According to DFT (r2SCAN), CuAuGa2Se4 (#121) has a second-order elastic constant C11 of 86.5 GPa, a second-order elastic constant C12 of 55.2 GPa, a second-order elastic constant C13 of 56.3 GPa, a second-order elastic constant C33 of 89.4 GPa, a second-order elastic constant C44 of 24.6 GPa and a second-order elastic constant C66 of 27.5 GPa. At the r²SCAN+rVV10 level, SiS2 (#14) shows a second-order elastic constant C46 of 2.0 GPa. At the DFT (r2SCAN) level, Ti3NbB4 (#6) shows a second-order elastic constant C44 of 240 GPa, a second-order elastic constant C55 of 190 GPa, a second-order elastic constant C66 of 211 GPa, a second-order elastic constant C15 of 1.1 GPa, a second-order elastic constant C25 of -4.6 GPa and a second-order elastic constant C35 of -6.5 GPa. According to r²SCAN+U, Co6OF11 (#38) has a second-order elastic constant C11 of 212 GPa, a second-order elastic constant C12 of 92.8 GPa, a second-order elastic constant C13 of 102 GPa, a second-order elastic constant C22 of 208 GPa, a second-order elastic constant C23 of 31.4 GPa and a second-order elastic constant C33 of 230 GPa. At the r²SCAN+U level, MgNi3(P2O7)2 (#14) shows a second-order elastic constant C46 of -3.2 GPa. According to DFT (r2SCAN), Sc3Se2S (Immm) has a second-order elastic constant C11 of 146 GPa, a second-order elastic constant C12 of 33.8 GPa, a second-order elastic constant C13 of 75.6 GPa, a second-order elastic constant C22 of 220 GPa, a second-order elastic constant C23 of 41.6 GPa and a second-order elastic constant C33 of 144 GPa. According to DFT (r2SCAN), Cu6FeSnS8 (#216) has a second-order elastic constant C11 of 102 GPa, a second-order elastic constant C12 of 73.0 GPa and a second-order elastic constant C44 of 33.6 GPa. According to DFT (r2SCAN), Ca2GaSi (#11) has a second-order elastic constant C44 of 44.3 GPa, a second-order elastic constant C55 of 29.9 GPa, a second-order elastic constant C66 of 40.5 GPa, a second-order elastic constant C15 of -3.0 GPa, a second-order elastic constant C25 of -0.2 GPa and a second-order elastic constant C35 of 1.1 GPa. At the r²SCAN+U level, TiVF6 (#225) shows a second-order elastic constant C11 of 244 GPa, a second-order elastic constant C12 of 16.2 GPa and a second-order elastic constant C44 of 19.0 GPa. At the DFT (r2SCAN) level, ZnO (#61) shows a second-order elastic constant C11 of 142 GPa, a second-order elastic constant C12 of 109 GPa, a second-order elastic constant C13 of 113 GPa, a second-order elastic constant C22 of 187 GPa, a second-order elastic constant C23 of 137 GPa and a second-order elastic constant C33 of 228 GPa. According to DFT (r2SCAN), CrSbTe (#198) has a second-order elastic constant C11 of 137 GPa, a second-order elastic constant C12 of 29.1 GPa and a second-order elastic constant C44 of 41.2 GPa. According to DFT (r2SCAN), Gd3NbO7 (P-1) has a second-order elastic constant C24 of 4.1 GPa, a second-order elastic constant C25 of -3.7 GPa, a second-order elastic constant C26 of 19.0 GPa, a second-order elastic constant C34 of 21.5 GPa, a second-order elastic constant C35 of -11.6 GPa and a second-order elastic constant C36 of 8.9 GPa. According to DFT (r2SCAN), SrLaPdPt (Amm2) has a second-order elastic constant C11 of 89.5 GPa, a second-order elastic constant C12 of 57.1 GPa, a second-order elastic constant C13 of 43.8 GPa, a second-order elastic constant C22 of 96.8 GPa, a second-order elastic constant C23 of 34.9 GPa and a second-order elastic constant C33 of 70.7 GPa. At the DFT (r2SCAN) level, RbGaH2AsO4F3 (#15) shows a second-order elastic constant C46 of 4.6 GPa. At the DFT (r2SCAN) level, Ti5MoMn6 (#71) shows a second-order elastic constant C11 of 210 GPa, a second-order elastic constant C12 of 76.0 GPa, a second-order elastic constant C13 of 133 GPa, a second-order elastic constant C22 of 269 GPa, a second-order elastic constant C23 of 71.7 GPa and a second-order elastic constant C33 of 208 GPa. At the r²SCAN+U level, SrMo2O2(P2O7)2 (P21/c) shows a second-order elastic constant C11 of 137 GPa, a second-order elastic constant C12 of 68.4 GPa, a second-order elastic constant C13 of 53.2 GPa, a second-order elastic constant C22 of 145 GPa, a second-order elastic constant C23 of 52.0 GPa and a second-order elastic constant C33 of 115 GPa. According to r²SCAN+U, RbVBP2O8(OH) (#14) has a second-order elastic constant C44 of 28.4 GPa, a second-order elastic constant C55 of 31.7 GPa, a second-order elastic constant C66 of 53.0 GPa, a second-order elastic constant C15 of 17.7 GPa, a second-order elastic constant C25 of 18.2 GPa and a second-order elastic constant C35 of 13.7 GPa. At the DFT (r2SCAN) level, La2Fe2Si2N (#12) shows a second-order elastic constant C11 of 203 GPa, a second-order elastic constant C12 of 41.5 GPa, a second-order elastic constant C13 of 32.8 GPa, a second-order elastic constant C22 of 173 GPa, a second-order elastic constant C23 of 72.5 GPa and a second-order elastic constant C33 of 135 GPa. At the r²SCAN+rVV10 level, Ca2Au2Sb (#71) shows a second-order elastic constant C11 of 99.4 GPa, a second-order elastic constant C12 of 49.2 GPa, a second-order elastic constant C13 of 58.8 GPa, a second-order elastic constant C22 of 90.7 GPa, a second-order elastic constant C23 of 44.5 GPa and a second-order elastic constant C33 of 78.7 GPa. At the DFT (r2SCAN) level, Ca2Pd3CuGe4 (#115) shows a second-order elastic constant C11 of 135 GPa, a second-order elastic constant C12 of 54.4 GPa, a second-order elastic constant C13 of 92.7 GPa, a second-order elastic constant C33 of 135 GPa, a second-order elastic constant C44 of 30.1 GPa and a second-order elastic constant C66 of 20.3 GPa. At the DFT (r2SCAN) level, AgTaF6 (#132) shows a second-order elastic constant C11 of 54.7 GPa, a second-order elastic constant C12 of 37.8 GPa, a second-order elastic constant C13 of 32.3 GPa, a second-order elastic constant C33 of 52.0 GPa, a second-order elastic constant C44 of 1.0 GPa and a second-order elastic constant C66 of 8.5 GPa. At the DFT (r2SCAN) level, SrCoZr2N4 (#63) shows a second-order elastic constant C11 of 345 GPa, a second-order elastic constant C12 of 91.7 GPa, a second-order elastic constant C13 of 79.7 GPa, a second-order elastic constant C22 of 349 GPa, a second-order elastic constant C23 of 97.5 GPa and a second-order elastic constant C33 of 310 GPa. At the DFT (r2SCAN) level, BaYCo4P4 (#123) shows a second-order elastic constant C11 of 231 GPa, a second-order elastic constant C12 of 29.8 GPa, a second-order elastic constant C13 of 71.9 GPa, a second-order elastic constant C33 of 144 GPa, a second-order elastic constant C44 of 70.6 GPa and a second-order elastic constant C66 of 80.8 GPa. According to DFT (r2SCAN), MgZrRh4Zn2 (#123) has a second-order elastic constant C11 of 281 GPa, a second-order elastic constant C12 of 102 GPa, a second-order elastic constant C13 of 136 GPa, a second-order elastic constant C33 of 246 GPa, a second-order elastic constant C44 of 90.2 GPa and a second-order elastic constant C66 of 60.1 GPa.